formula & symmetry & case & method & remark & calculated energy gap [eV] \\
\hline
Mg5Zn4Al4 & I4/m & - & HSE06 & - & 0.00 \\
YInSe2 & R3m & (11-20) surface, 8.1 Å film & HISS & - & 2.24 \\
TaTiMoAl8Ni & P3m1 & - & optB88-vdW & - & 0.00 \\
PbBrI & Pnma, No. 62 & - & r2SCAN+rVV10 & - & 2.97 \\
Ca2LaSbO6 & P2_1/c, No. 14 & (001) facet, 8.2 Å thin film & HSE06 & doubtful: the cells may differ in a second way, such as a distortion that only some of them made, so their differences needn't come from the stated change & 4.50 \\
SrPb2Sn3Se9 & C2, No. 5 & - & SG4 & - & 0.00 \\
Ag2AuIn & Fm-3m, No. 225 & - & HSE06 & - & 0.00 \\
BeHg3S4 & P-43m, No. 215 & - & HSE12 & - & 1.69 \\
GaAlNP & Pmc2_1, No. 26 & (110) facet, 12.1 Å thin film & HISS & - & 2.46 \\
Hf2Ni2Ga & P4/mbm, No. 127 & (100) facet, 10.3 Å thin film & HSE06 & - & 0.00 \\
Sn2HgBi2 & P-1, No. 2 & (100) facet, 13.2 Å thin film & HSE06 & - & 0.00 \\
Ca3PClI2 & P4/mmm, No. 123 & - & r2SCANh & - & 2.24 \\